Calculated properties

* ZnCd2S2Te [Imm2, No. 44]: DFT-r2SCAN effective mass of electrons 0.13 m0
* (100)-oriented VWO4 surface [P-42_1m, No. 113], 9.4 Å thick: DFT (LDA) vacuum work function 5.53 eV
* WTaS4 [Pmmn, No. 59], ultrathin sheet, 2-layer-thick film: r2SCAN+D3(BJ)+SOC vacuum work function 6.01 eV
* Zn4Mg2SSe5 [P3m1, No. 156], Al atom occupying a Zn lattice site (Al_Zn) (site 4 of 4), with 6.25% aluminum: DFT (LDA) computed largest E_g near the Fermi energy 1.332 eV, computed HOMO-LUMO gap 0.000 eV